Simulation summary

optB86b-vdW on r²SCAN geometries gives In impurity in TiAl3 (space group #139) (chemical potentials bounded by the elemental phases or spontaneous vacancy formation, competing compounds not considered) (remark: the same calculation in r2SCAN missed its lab check; this route is in doubt) a Q (V_Al mechanism, equilibrium, Ti-rich, from the most stable site) of 2.47 eV and an equilibrium Ea for Al-vacancy-assisted diffusion from the ground-state site, Al-rich of 3.01 eV.
RPBE on r²SCAN geometries predicts that Ta impurity in CuAl2 (space group #140) (chemical potentials bounded by the elemental phases or spontaneous vacancy formation, competing compounds not considered) (remark: the same calculation in r2SCAN missed its lab check) has a Q (V_Al mechanism, equilibrium, Cu-rich, from the most stable site) of 1.81 eV and an equilibrium Ea for Al-vacancy-assisted diffusion from the ground-state site, Al-rich of 2.04 eV.